With PBE+D3(BJ), we obtain for ordered AgCl0.5Br0.5(11-20) (R-3m) (film thickness 3.9 Å) a surface energy σ of 0.45 J/m2. Calculations on a two-dimensional crystal of ordered Hf0.5Ti0.5SSe (Cm) (thickness of 2 layers) with r2SCAN+rVV10 yield a cleaving energy of 0.33 J/m2. Calculations on In2Ga5P7 (Imm2) with PBEsol yield a ΔEf of -0.33 eV atom⁻¹. Calculations on NaAgClBr(11-20) (R3m) (film thickness 4.1 Å) with HSE06@PBE yield an electron affinity χ of 2.85 eV. With PBE, we obtain for the (10-10) surface of TlBiTe2 (R-3m) (6.6 Å film) an ionization energy of 4.41 eV. With r2SCAN+rVV10, we obtain for the neutral Se vacancy (V(Se)) (next to 3 Mo) in TaMoSe2Te2 (P3m1) (calculated in a cell of 24 atoms) an avg. 1NN radial relaxation around the defect (+ outward, − inward) of -0.016 angstrom and a greatest distance moved by any host atom of 0.105 angstrom. Calculations on ordered Na0.5Li0.5AlO2 (C2221) with PBE yield a volume per atom of 11.9 Å^3/atom. With r2SCAN, we obtain for the neutral Cu vacancy (V(Cu)) in CaCuF4 (I4/mcm) (calculated in a cell of 24 atoms) (remark: doubtful: the moment doesn't fit the electron count, so bands are partly filled on this k-mesh) a total spin magnetic moment of the cell of 1.361 Bohr magnetons and a max. atomic spin moment ms of 1.038 Bohr magnetons.